| Formula | Space group | Functional | Remark | Result |
|---|---|---|---|---|
| BaSrZnP2 | No. 36 | HSE06 with spin–orbit coupling | - | undoped thermopower at 600 K with ∇T along b 128 μV K⁻¹; intrinsic c-axis thermopower at 600 K -94 μV K⁻¹; intrinsic c-axis thermopower at 900 K -4 μV K⁻¹ |
| Bi3AsSe3 | No. 11 | HSE06 with spin–orbit coupling | - | intrinsic Seebeck coefficient along the least conductive principal axis at 600 K 122 μV K⁻¹; intrinsic Seebeck coefficient along the least conductive principal axis at 900 K 123 μV K⁻¹ |
| ordered BiSbTe1.5Se1.5 | No. 160 | r2SCAN with spin–orbit coupling | The undoped crystal's own electrons and holes change the coefficient by 10 μV/K or more up to 10¹⁹ per cm³ at 300 K, up to 10²⁰ at 600 K and up to 10²⁰ at 900 K, and the second set's often at heavier doping and lower temperature too. Those values hang on the gap, and on giving electrons and holes the same relaxation time. r2SCAN usually makes a gap too narrow. HSE06 gives these bands a gap of 0.06 eV | Seebeck coefficient at zero doping and T = 300 K 38 μV K⁻¹; Seebeck coefficient at zero doping and T = 600 K 53 μV K⁻¹; Seebeck coefficient at zero doping and T = 900 K 33 μV K⁻¹ |
| Bi2Se3 | No. 11 | HSE06 with spin–orbit coupling | - | Seebeck coefficient α (undoped, direction of maximum σ, T = 300 K) -623 μV K⁻¹; undoped Seebeck coefficient along the second-best conducting direction at 300 K -582 μV K⁻¹ |
| Bi2Ge3Te6 | R-3m | HSE06 with spin–orbit coupling | - | intrinsic Seebeck coefficient along the a axis at 600 K 103 μV K⁻¹; intrinsic Seebeck coefficient along the a axis at 900 K 68 μV K⁻¹; intrinsic c-axis thermopower at 300 K 613 μV K⁻¹; intrinsic c-axis thermopower at 600 K 501 μV K⁻¹; intrinsic c-axis thermopower at 900 K 389 μV K⁻¹ |
| BaAgNbS4 | No. 11 | r2SCAN with spin–orbit coupling | - | Seebeck coefficient at zero doping and T = 900 K 346 μV K⁻¹ |
| sulphotsumoite (Bi3Te2S) | - | HSE06 with spin–orbit coupling | - | Seebeck coefficient at zero doping and T = 300 K 69 μV K⁻¹; Seebeck coefficient at zero doping and T = 600 K 23 μV K⁻¹; Seebeck coefficient at zero doping and T = 900 K 1 μV K⁻¹ |
| LaCuSn | No. 194 | r2SCAN with spin–orbit coupling | The undoped crystal's own electrons and holes change the coefficient by 10 μV/K or more up to 10²⁰ per cm³ at 300 K, up to 10²¹ at 600 K and up to 10²¹ at 900 K, and the second set's often at heavier doping and lower temperature too. Those values, of which some even have their sign reversed, hang on the overlap, and on giving electrons and holes the same relaxation time. r2SCAN can close a real gap. HSE06 gives these bands no gap | intrinsic c-axis thermopower at 600 K 4 μV K⁻¹ |
| PtSiSb | No. 61 | HSE06 with spin–orbit coupling | - | intrinsic Seebeck coefficient along the a axis at 300 K 68 μV K⁻¹ |
| Ta3Ru5B2 | No. 127 | r2SCAN with spin–orbit coupling | The undoped crystal's own electrons and holes change the coefficient by 10 μV/K or more up to 10²¹ per cm³ at 300 K, up to 10²¹ at 600 K and up to 10²¹ at 900 K, and the second set's often at heavier doping and lower temperature too. Those values, of which some even have their sign reversed, hang on the overlap, and on giving electrons and holes the same relaxation time. r2SCAN can close a real gap. HSE06 gives these bands no gap | intrinsic c-axis thermopower at 300 K -5 μV K⁻¹ |
| K2Ag4S3 | No. 12 | r2SCAN with spin–orbit coupling | The undoped crystal's own electrons and holes change the coefficient by 10 μV/K or more up to 10¹⁹ per cm³ at 600 K and up to 10¹⁹ at 900 K, and the second set's often at heavier doping and lower temperature too. Those values hang on the gap, and on giving electrons and holes the same relaxation time. r2SCAN usually makes a gap too narrow. HSE06 gives these bands a gap of 0.88 eV | Seebeck coefficient at zero doping and T = 900 K 9 μV K⁻¹ |
| tetradymite-type Sb2Te2Se | - | r2SCAN with spin–orbit coupling | The undoped crystal's own electrons and holes change the coefficient by 10 μV/K or more up to 10¹⁸ per cm³ at 300 K, up to 10¹⁹ at 600 K and up to 10²⁰ at 900 K, and the second set's often at heavier doping and lower temperature too. Those values hang on the gap, and on giving electrons and holes the same relaxation time. r2SCAN usually makes a gap too narrow. HSE06 gives these bands a gap of 0.03 eV | intrinsic Seebeck coefficient along the a axis at 600 K -35 μV K⁻¹; intrinsic Seebeck coefficient along the a axis at 900 K -18 μV K⁻¹ |
| FeAs4 | No. 12 | HSE06 with spin–orbit coupling | - | Seebeck coefficient at zero doping and T = 300 K 61 μV K⁻¹; Seebeck coefficient at zero doping and T = 600 K 3 μV K⁻¹; Seebeck coefficient at zero doping and T = 900 K -6 μV K⁻¹ |
| HgP2 | No. 33 | HSE06 with spin–orbit coupling | - | intrinsic c-axis thermopower at 900 K 34 μV K⁻¹ |
| Sr3GaP3 | Cmce | HSE06 with spin–orbit coupling | - | Seebeck coefficient at zero doping and T = 600 K -332 μV K⁻¹ |
| Bi2Se2S | No. 166 | r2SCAN with spin–orbit coupling | The undoped crystal's own electrons and holes change the coefficient by 10 μV/K or more up to 10¹⁸ per cm³ at 300 K, up to 10¹⁹ at 600 K and up to 10²⁰ at 900 K, and the second set's often at heavier doping and lower temperature too. Those values, of which some even have their sign reversed, hang on the gap, and on giving electrons and holes the same relaxation time. r2SCAN usually makes a gap too narrow. HSE06 gives these bands a gap of 0.13 eV | intrinsic Seebeck coefficient along the a axis at 900 K -51 μV K⁻¹ |
| BaSrMgSb2 | Cmc21 | r2SCAN with spin–orbit coupling | The undoped crystal's own electrons and holes change the coefficient by 10 μV/K or more up to 10¹⁸ per cm³ at 900 K, and the second set's often at heavier doping and lower temperature too. Those values hang on the gap, and on giving electrons and holes the same relaxation time. r2SCAN usually makes a gap too narrow. HSE06 gives these bands a gap of 0.86 eV | undoped thermopower at 600 K with ∇T along b -70 μV K⁻¹ |
| CaAu2SnSe4 | No. 23 | r2SCAN with spin–orbit coupling | - | Seebeck coefficient at zero doping and T = 600 K -185 μV K⁻¹ |
| Ag4TiSe4 | No. 121 | HSE06 with spin–orbit coupling | - | intrinsic Seebeck coefficient along the a axis at 900 K 413 μV K⁻¹; intrinsic c-axis thermopower at 900 K 3 μV K⁻¹ |
| BaYAgSe2S | No. 63 | HSE06 with spin–orbit coupling | - | Seebeck coefficient at zero doping and T = 900 K -255 μV K⁻¹ |
| stage-1 RbC8 | - | HSE06 with spin–orbit coupling | - | intrinsic c-axis thermopower at 300 K -2 μV K⁻¹; intrinsic c-axis thermopower at 600 K -5 μV K⁻¹; intrinsic c-axis thermopower at 900 K -7 μV K⁻¹ |
| 2H-Ge | - | HSE06 with spin–orbit coupling | - | Seebeck coefficient at zero doping and T = 300 K -197 μV K⁻¹; Seebeck coefficient at zero doping and T = 600 K -194 μV K⁻¹; Seebeck coefficient at zero doping and T = 900 K -193 μV K⁻¹ |
| Ag2ZnIn2S5 | No. 8 | r2SCAN with spin–orbit coupling | The undoped crystal's own electrons and holes change the coefficient by 10 μV/K or more up to 10¹⁸ per cm³ at 600 K and up to 10¹⁹ at 900 K, and the second set's often at heavier doping and lower temperature too. Those values, of which some even have their sign reversed, hang on the gap, and on giving electrons and holes the same relaxation time. r2SCAN usually makes a gap too narrow. HSE06 gives these bands a gap of 1.25 eV | Seebeck coefficient α (undoped, direction of maximum σ, T = 300 K) -285 μV K⁻¹; undoped Seebeck coefficient along the second-best conducting direction at 300 K -902 μV K⁻¹ |
| orthorhombic V2O5 | No. 59 | r2SCAN with spin–orbit coupling | - | Seebeck coefficient at zero doping and T = 900 K 243 μV K⁻¹ |